Computed values

Crystal  Symmetry  Functional  Result
tetragonal CsRb2I2Br  I4/mmm  r2SCAN+rVV10  electron density of states mass 0.36 m_e; effective density of conduction states at 300 K 5.3e+18 per cm³; distance to the next conduction band 0.61 eV; hole mass 2.7 m_e; hole density of states mass 5.2 m_e; effective density of valence states at 300 K 3e+20 per cm³
Y2MnAlC  P4/mmm  r2SCAN meta-GGA  mean interband ε2 from 800 to 2500 nm 20